Li$_3$V$_6$O$_{16}$ in No. 6
functional: r²SCAN
remark: the magnetic order is undecided
magnetization M: 0.04 μ_B/atom

YCr8Ti7F48 in P-1
functional: r²SCAN+U
remark: the magnetic order is undecided
magnetization M: 0.48 μ_B/atom

Mg$_8$Rh$_4$B in No. 227
functional: r²SCAN
magnetization M: 0.00 μ_B/atom

Zr2NiAl8 in P4/mmm
functional: r²SCAN
magnetization M: 0.00 μ_B/atom

SrNi$_3$ in No. 166
functional: r²SCAN
magnetization M: 0.27 μ_B/atom

Ta7B4C4 in Immm
functional: r²SCAN
magnetization M: 0.00 μ_B/atom

Na$_3$Fe$_5$O$_9$ in No. 15
functional: r²SCAN+rVV10
magnetization M: 0.00 μ_B/atom

Ti$_3$InO in No. 221
functional: r²SCAN
remark: the magnetic order is undecided
magnetization M: 0.62 μ_B/atom

α-SrSiO3 in C2/c
functional: r²SCAN0
magnetization M: 0.00 μ_B/atom

Co$_4$Pd$_5$ in No. 139
functional: r²SCAN
magnetization M: 1.06 μ_B/atom

NaBa$_4$CuO$_4$(CO$_3$)$_2$ in No. 121
functional: HSE06
magnetization M: 0.00 μ_B/atom

MgSn$_2$As$_2$ in No. 166
functional: r²SCAN+rVV10
magnetization M: 0.00 μ_B/atom